Compound, Space group, Case, Theory, Remark, Result
2H-MoSe2, -, "N_{Se} center, chemical potentials referenced to the elemental phases", r2SCAN+rVV10 with HSE06 band edges, not checked against measurements, energy of defect formation with the Fermi level at the gap centre 1.31 eV; thermodynamically stable charge state at E_F = E_VBM + E_g/2 -1 e
CuAu-ordered GaAlAs2, -, "Sn_{Al} center, ordered compound, μ_i set to the pure elements", HSE06, not checked against measurements, "energy of defect formation with the Fermi level at the gap centre 1.33 eV; thermodynamically stable charge state at E_F = E_VBM + E_g/2 1 e; defect formation energy ΔH_D,q (q = +1, E_F = E_V) 0.41 eV"
ZrO2, P42/nmc, "Bi_{Zr} center, chemical potentials referenced to the elemental phases", rev-vdW-DF2 with HSE06 band edges, not checked against measurements, energy of defect formation with the Fermi level at the gap centre 7.45 eV; thermodynamically stable charge state at E_F = E_VBM + E_g/2 -1 e
HfO2, Pca21, "Ta_{i} center, chemical potentials referenced to the elemental phases", r2SCAN with HSE06 band edges, a lower state may be missing; an unsure finite-size correction; not checked against measurements, energy of defect formation with the Fermi level at the gap centre 4.92 eV; thermodynamically stable charge state at E_F = E_VBM + E_g/2 4 e
Si2ON2, Cmc21, "B_{i} center, chemical potentials referenced to the elemental phases", HSE06, a lower state may be missing; not checked against measurements, "energy of defect formation with the Fermi level at the gap centre 4.60 eV; thermodynamically stable charge state at E_F = E_VBM + E_g/2 -1 e; defect formation energy ΔH_D,q (q = +3, E_F = E_V) -1.08 eV; defect formation energy ΔH_D,q (q = +2, E_F = E_V) 0.28 eV; defect formation energy ΔH_D,q (q = +1, E_F = E_V) 2.16 eV; defect formation energy ΔH_D,q (q = 0, E_F = E_V) 4.67 eV"
HfZrO4, P21, "Al_{i} center, ordered compound, μ_i set to the pure elements", r2SCAN with HSE06 band edges, a lower state may be missing; not checked against measurements, energy of defect formation with the Fermi level at the gap centre -0.20 eV; thermodynamically stable charge state at E_F = E_VBM + E_g/2 3 e
Al7BN8, Cm, "Ti_{B} center, ordered compound, μ_i set to the pure elements", HSE06, a hybrid suits this metal reservoir poorly; not checked against measurements, "energy of defect formation with the Fermi level at the gap centre -2.57 eV; thermodynamically stable charge state at E_F = E_VBM + E_g/2 1 e; defect formation energy ΔH_D,q (q = +1, E_F = E_V) -5.09 eV; defect formation energy ΔH_D,q (q = 0, E_F = E_V) -2.02 eV; defect formation energy ΔH_D,q (q = -1, E_F = E_V) 2.27 eV"
ScAl7N8, Cm, "C_{i} center, ordered compound, μ_i set to the pure elements", rev-vdW-DF2 with HSE06 band edges, a lower state may be missing; not checked against measurements, energy of defect formation with the Fermi level at the gap centre 5.33 eV; thermodynamically stable charge state at E_F = E_VBM + E_g/2 1 e
wurtzite ZnO, P63mc, "H on O's site, with the pure elements as reservoirs", rev-vdW-DF2 with HSE06 band edges, not checked against measurements, energy of defect formation with the Fermi level at the gap centre 2.82 eV; thermodynamically stable charge state at E_F = E_VBM + E_g/2 1 e
1T-HfS2, P-3m1, "interstitial Na, with the pure elements as reservoirs", r2SCAN+rVV10 with HSE06 band edges, a lower state may be missing; not checked against measurements, energy of defect formation with the Fermi level at the gap centre -2.01 eV; thermodynamically stable charge state at E_F = E_VBM + E_g/2 1 e
Pb2ZrTiO6, R3m, "Si_{Pb} center, at the 3a Wyckoff position, CN = 9 (O), d_avg = 2.77 Å, Δμ_i = 0 for all exchanged species, referenced to the pure elements", r2SCAN with HSE06 band edges, not checked against measurements, energy of defect formation with the Fermi level at the gap centre -1.84 eV; thermodynamically stable charge state at E_F = E_VBM + E_g/2 2 e
InAl7N8, Cm, "P_{In} center, ordered compound, μ_i set to the pure elements", HSE06, not checked against measurements, "energy of defect formation with the Fermi level at the gap centre -1.48 eV; thermodynamically stable charge state at E_F = E_VBM + E_g/2 2 e; defect formation energy ΔH_D,q (q = +2, E_F = E_V) -6.03 eV; defect formation energy ΔH_D,q (q = 0, E_F = E_V) 1.86 eV"